Calculated properties

crystal, functional, remark, energy relative to the diamond structure [meV/atom]
beta-tin Si, PBE, doubtful: it includes the strain energy of another functional's geometry, 291.2